Computed values

Formula; Case; Method; Remark; Result
B2O3-doped SiO2 glass (4.2 mol% B2O3); -; r2SCAN with HSE06's shift; a learned potential made the glass; "calculated E_g (Tauc) 8.247 eV; optical constant n at 633 nm 1.450"
Se36Ge34As30 glass; -; r2SCAN with HSE06's shift; a learned potential made the glass; optical constant n at 1550 nm 3.504
Sn0.65In0.28Ga0.07O1.825 glass; -; r2SCAN+rVV10; a learned potential made the glass; mass density (ρ) 6.57 g cm⁻³
Se67As18Ge15 glass; -; r2SCAN+rVV10; "a learned potential made the glass; this method failed its lab check; its conductivities tend to be low"; k_AF (T = 600 K) 0.143 W m⁻¹ K⁻¹
ZnO-In2O3-SiO2-Ga2O3 glass (molar ratio 57.1:16.1:18.6:8.1); -; r2SCAN+rVV10; "a learned potential made the glass; this method failed its lab check; its conductivities tend to be low"; "k_AF (T = 100 K) 0.429 W m⁻¹ K⁻¹; k_AF (T = 150 K) 0.546 W m⁻¹ K⁻¹; k_AF (T = 200 K) 0.622 W m⁻¹ K⁻¹; k_AF (T = 250 K) 0.673 W m⁻¹ K⁻¹; k_AF (T = 400 K) 0.751 W m⁻¹ K⁻¹; k_AF (T = 500 K) 0.775 W m⁻¹ K⁻¹"
amorphous Si92B8 oxynitride with 91% N; -; r2SCAN+rVV10; a learned potential made the glass; "mean Born effective charge of boron 2.08 e; mean Born effective charge of nitrogen -2.40 e; mean Born effective charge of oxygen -2.03 e; mean Born effective charge of silicon 3.29 e"
O60Sr20Ti20 glass; point defect W_Ti, mean over sites; HSE; "this method failed its lab check; a learned potential made the glass"; "(2+/+) thermodynamic transition level above the valence band edge 3.27 eV; (2+/+) thermodynamic transition level below the conduction band edge 1.53 eV; (+/0) thermodynamic transition level above the valence band edge 3.77 eV; donor ionization energy (+/0) 1.03 eV; acceptor ionization energy (0/−) 4.13 eV; (0/−) thermodynamic transition level below the conduction band edge 0.68 eV"
C21Si79 glass (density 2.414 g/cm³); -; r2SCAN+rVV10; "a learned potential made the glass; this method failed its lab check; its conductivities tend to be low"; k_AF (T = 600 K) 0.823 W m⁻¹ K⁻¹